First-principles data

Formula  Space group  System  Method  Result
RhNi3La2  R-3m  element: H  PBE  average binding energy of interstitial H 0.18 eV per atom; volumetric swelling on hydrogen uptake 24.5 %; number of H atoms inserted per formula unit 6; energy of the H-filled structure relative to competing phases 84 meV per atom; volume increase per H atom 4.2 Å^3
ZnGdSi  P-6m2  -  r2SCAN  average binding energy of interstitial H 0.37 eV per atom; volumetric swelling on hydrogen uptake 1.7 %; number of H atoms inserted per formula unit 1; energy of the H-filled structure relative to competing phases -27 meV per atom; average binding energy Eb of the hydrogen filling the structure 0.37 eV
InZnCa  P-62m  element: H  r2SCAN  average binding energy of interstitial H 0.54 eV per atom; volumetric swelling on hydrogen uptake -0.1 %; number of H atoms inserted per formula unit 0.67; energy of the H-filled structure relative to competing phases 65 meV per atom; magnitude of the volume change per added H atom 0.2 Å^3
CuYGe  P63/mmc  element: H  r2SCAN  average binding energy of interstitial H 0.10 eV per atom; volumetric swelling on hydrogen uptake 2.9 %; number of H atoms inserted per formula unit 1; energy of the H-filled structure relative to competing phases 70 meV per atom; magnitude of the volume change per added H atom 1.7 Å^3
Mn3Ag2O8  C2/m  element: H  r2SCAN+U  average binding energy of interstitial H 1.73 eV per atom; volumetric swelling on hydrogen uptake 17.7 %; number of H atoms inserted per formula unit 2
cubic Laves phase Rh2Ca  -  element: H  r2SCAN  average binding energy of interstitial H 0.38 eV per atom; volumetric swelling on hydrogen uptake 29.2 %; number of H atoms inserted per formula unit 4; energy of the H-filled structure relative to competing phases 68 meV per atom; volume increase per H atom 3.8 Å^3